DFT results

With RPBE//PBE0-D3(BJ), we obtain for the gas-phase reaction Al(acac)(CH3)2 → Al(CH3C(O)CHC(CH2)O)(CH3) + CH4 (acac: acetylacetonate) (remark: the same calculation in ωB97M-V missed its lab check) a 298 K enthalpy of reaction of 79.0 kJ mol⁻¹. Calculations on the surface reaction CH4_ads → CH3_ads + H_ads on CoSi(100), Co/Si termination with rev-vdW-DF2 (remark: this method missed its lab check) yield an intrinsic activation energy of the surface step, from the adsorbed reactant of 0.68 eV and an apparent activation barrier, referenced to the gas-phase reactant of 0.46 eV.